Simulation summary

## K₄Na₄AsPCl₂ (Pm)
DFT-r2SCAN results
remark: doubtful: it includes the strain energy of another functional's geometry
energy of mixing ΔE_mix (reference states: K₂Na₂PCl and K₂Na₂AsCl, both in space group Pmn21): 0.314 meV per atom